Computed values

formula	system	method	remark	IAO atomic charge of silicon in the electronic ground state [e]
m-HfO2(001) on a-SiO2	Si atom (bonded to 1 H at 1.46 Å and 3 O at 1.60 to 1.66 Å; bonded to the added H; 1.4 Å into the amorphous SiO2 from the interface) at interstitial H (charge -1; 1.5 Å into the amorphous SiO2 from the interface) in a stack	HSE06	one small model of the interface; atoms move off their sites	1.55
heterostructure of SiO2 on 4H-SiC with (1-100) substrate orientation	Si atom (bonded to 4 O at 1.61 to 1.66 Å; 3.1 Å from the defect's centre; 2.0 Å into the amorphous SiO2 from the interface) at a Si dangling bond (backed by three C) (charge -1; 0.2 Å into the 4H-SiC from the interface) in a stack	HSE06	one small model of the interface	1.73